Within PBEsol+D3, a (010) slab of Al₂PN in Cm (5.2 Å film) is found to have a calculated band gap of 1.6 eV.
The neutral Al vacancy (V_Al) (14-fold site) in MnCu₃Al₄ in P4/mmm (32-atom cell, from the pure elements) was studied in TM (remark: doubtful: it includes the strain energy of another functional's geometry), where its formation energy equals 1.9 eV.
A (112̄0) slab of CsRbPtC₂ in P3m1 (11.0 Å film) was studied in HSE12, where its calculated smallest direct gap equals 1.960 eV.
Within vdW-DF, a two-dimensional crystal of PbO (lead(II) oxide) in Pnma (4 layers) is found to have a cleavage energy of 0.3 J/m2.
Within DFT-r2SCAN, the neutral Hg vacancy (V_Hg) (site 2 of 2) in ordered Hg₀.₇₅Zn₀.₂₅Se in I4̄2m (32-atom cell, from the pure elements) is found to have a formation energy of 2.2 eV.
The (110) surface of Mg3La4Ge in P4/mmm (13.9 Å film) was studied in DFT-HSE06 (remark: doubtful: it includes the strain energy of another functional's geometry), where its surface energy equals 0.8 J/m2.
A Ti-on-vanadium substitution (Ti_V) in VTa₄NbC₆ in P3m1 (1 in 4) was studied in HSEsol, where its density of states within about 0.4 eV of the Fermi level equals 0.255 states/eV per atom.
A Ti-on-Sc substitution (Ti_Sc) (site 3 of 3) in Sc₅Pt₄Sn in P4/mmm (1 in 20) was studied in DFT-r2SCAN, where its density of states within about 0.4 eV of the Fermi level equals 0.655 states/eV per atom.
A Bi-on-Te substitution (Bi_Te) (next to 6 Pb) in PbSnSeTe in R3̄m (1 in 8) was studied in DFT-HSE06 (remark: doubtful), where its substitution energy equals 1.6 eV.
Within rVV10, a (100) slab of BaZn₂InSn in P4/nmm (9.3 Å film) (remark: doubtful: it includes the strain energy of another functional's geometry) is found to have a surface energy of 0.8 J/m2.
Within DFT-PBEsol, a (100) slab of ZrInAl₂ in I4̄m2 (6.0 Å film) is found to have a work function of 4.2 eV.
Within DFT-HSE06, a (110) slab of Pb₃Se₂Te in P2/m (3.8 Å film) is found to have a surface energy of 0.4 J/m2.